First-principles data

We ran r2SCAN meta-GGA on the Sc-Ni-Pd compound Sc3NiPd2 [No. 123] and found that its magnitude of the Pd quadrupole coupling constant is 10.5 MHz and its highest pure quadrupole resonance frequency of palladium is 3.15 MHz. When SnTa3Te6 (tin tantalum telluride) [No. 193] is calculated with r2SCAN+rVV10, the average Bader volume of Sn is 26.8 Å³, the average Bader volume of Ta is 16.5 Å³ and the average Bader volume of Te is 35.0 Å³. We ran r2SCAN+rVV10 on C9H18CoN3OS2 [P-1] and found that its electron density-of-states effective mass is 12 mₑ, its effective conduction band density of states (300 K) is 1e+21 cm^-3, its energy separation to the next conduction band is 0.02 eV, its effective mass of holes is 31 mₑ, its effective hole mass for density of states calculations is 13 mₑ and its valence band effective density of states N_v at 300 K is 1.2e+21 cm^-3. When FeGaSbO6 [C2/c] is calculated with r2SCAN+U, the elastic constant C44 is 105 GPa, the elastic constant C55 is 105 GPa, the elastic constant C66 is 84.4 GPa, the elastic constant C15 is 32.8 GPa, the elastic constant C25 is 9.0 GPa and the elastic constant C35 is 26.3 GPa. We ran r2SCAN meta-GGA on Li2PaMoO6 [P-1] and found that its magnitude of the Mo quadrupole coupling constant is 2.23 MHz and its highest pure quadrupole resonance frequency of molybdenum is 0.644 MHz. When NaRaTaSe4 (sodium radium tantalum selenide) [No. 11] is calculated with r2SCAN+rVV10, the electric field gradient (EFG) V_zz at tantalum nuclei is -8.53 ×10²¹ V/m², the electric field gradient asymmetry η at the tantalum nucleus is 0.82, the magnitude of the Ta quadrupole coupling constant is 654 MHz and the highest pure quadrupole resonance frequency of tantalum is 130 MHz. When the La-In compound LaIn8 [No. 139] is calculated with r2SCAN meta-GGA, the volume-specific absorption cross-section σ_abs/V of a small sphere in H₂O (400–700 nm) is 6.5 μm²/μm³ and the volume-specific absorption cross-section σ_abs/V of a small sphere in H₂O (700–1350 nm) is 1.7 μm²/μm³. We ran r2SCAN+rVV10 on CH5ClNO3PZn [P21/c] and found that its average net Bader charge per Cl atom is -0.69 e. We ran r2SCAN+SOC on InGaSe3 [Cc] and found that its hole-band spin splitting is 0.00 meV, its spin-splitting parameter α of the valence band is 0.15 eV Å, its conduction band spin-splitting energy is 0.00 meV and its k-linear conduction-band spin-splitting coefficient is 0.11 eV Å. When CuFeAsO6 [No. 15] is calculated with r2SCAN+U, the volume per atom is 9.8 Å3/atom. We ran r2SCAN meta-GGA on Pb2As2O7 [No. 12] and found that its formation energy relative to the convex hull is 41 meV/atom, its atomization energy per atom is 4.23 eV/atom, its calculated density is 6.18 g/cm^3 and its DFT+SOC formation energy is -1.322 eV/atom. Experimentally, Pb2As2O7 (phase not stated) has a density of 6.85 g/cm³ (288 K, specific gravity 15/15 C). We ran HSE06 hybrid DFT on FeF3·9H2O [No. 146] and found that its calculated minimum vertical gap between the valence and conduction bands is 5.11 eV. When the Ca-Cu-Ga compound CaCu5Ga2 [No. 71] is calculated with r2SCAN meta-GGA, the unscreened Drude plasma frequency ħω_p is 6.02 eV, the lowest of the three principal unscreened plasma energies is 5.23 eV, the first (lowest) plasmon energy is 12.82 eV, the localized surface plasmon resonance quality factor −ε_1/ε_2 at 633 nm is 2.2, the opaque-surface solar absorptance α_sol is 23 % and the visible light transmittance of a 10 nm film is 42 %. We ran r2SCAN meta-GGA on Cs2NaTiOF5 [No. 107] and found that its ab-plane effective electron mass is 20 mₑ. We ran r2SCAN meta-GGA on the Sr-La-Au compound Sr3La3Au4 [No. 38] and found that its plasma energy is 1.89 eV, its rms electron group velocity at E_F is 2.49 ×10⁵ m/s, its interconnect figure of merit ρλ is 37.1 ×10⁻¹⁶ Ω m², its ħω_p,min is 1.56 eV, its maximum Drude plasma frequency is 2.28 eV and its resistivity × MFP along the best axis is 27.1 ×10⁻¹⁶ Ω m². When C5H5BrN2 [No. 14] is calculated with r2SCAN+SOC, the hole-band spin splitting is 0.00 meV, the spin-splitting parameter α of the valence band is 0.00 eV Å, the conduction band spin-splitting energy is 0.00 meV and the k-linear conduction-band spin-splitting coefficient is 0.00 eV Å. We ran r2SCAN meta-GGA on HfMnSi [P-62m] and found that its product of resistivity and electron mean free path along the least favourable axis is 59.4 ×10⁻¹⁶ Ω m² and its transport spin polarization is 20 %. When Cs3Br3F [C2/m] is calculated with r2SCAN+rVV10, the formation energy relative to the convex hull is 101 meV/atom, the atomization energy per atom is 3.03 eV/atom and the calculated density is 3.95 g/cm^3. When MgSb [Pbca] is calculated with r2SCAN+rVV10, the elastic constant C44 is 9.3 GPa, the elastic constant C55 is 33.5 GPa and the elastic constant C66 is 22.8 GPa. When BaBe2(BO3)2 [No. 15] is calculated with r2SCAN+SOC, the hole-band spin splitting is 0.00 meV, the spin-splitting parameter α of the valence band is 0.00 eV Å, the conduction band spin-splitting energy is 0.00 meV and the k-linear conduction-band spin-splitting coefficient is 0.00 eV Å. We ran r2SCAN meta-GGA on TaNbO4 (tantalum niobium oxide) [No. 65] and found that its DOS at the Fermi level (SOC included) is 0.45 per eV per atom and its cohesive energy including spin-orbit coupling is 6.99 eV/atom. When the Sc-Ag-Zn compound ScAg2Zn [No. 216] is calculated with r2SCAN meta-GGA, the imaginary part of the interband dielectric function at 0.5 eV is 46, the imaginary part of the interband dielectric function at 0.75 eV is 35, the imaginary part of the interband dielectric function at 1 eV is 31, the imaginary part of the interband dielectric function at 1.25 eV is 20, the imaginary part of the interband dielectric function at 1.5 eV is 15 and the imaginary part of the interband dielectric function at 2 eV is 7.8. When TbH3 [P-3c1] is calculated with HSE06 hybrid DFT (remark: 4f levels left out), the calculated minimum vertical gap between the valence and conduction bands is 0.27 eV. We ran r2SCAN meta-GGA on Zn2RhF8 (zinc rhodium fluoride) [No. 12] and found that its Curie temperature T_C is 3.6 K, its MFA critical temperature T_c is 5.5 K, its θ_CW is 5.5 K, its magnon band width is 5.9 meV, its spin-wave exchange stiffness D is 11 meV Å² and its exchange stiffness is 0.03 pJ/m.